Simulation summary

Within rev-vdW-DF2, the loss of one O atom from adsorbed MoOCl₄ to the Mo(110) surface, leaving MoCl₄* and O*, at a NH precoverage of 10.7 per nm² (slab cell with a surface area of 1.12 nm²) (remark: the layer rearranges into a higher form than its reference, and a lower one may exist) is found to have a length of the breaking Mo-O bond in the transition state of 3.00 angstrom, a magnitude of the imaginary frequency at the transition state in the rigid-slab approximation of 37 cm⁻¹, a Bader charge on the adsorbate in the transition state (net) of -2.00 e and a ΔE_ZPE‡ for the forward reaction of -0.03 eV.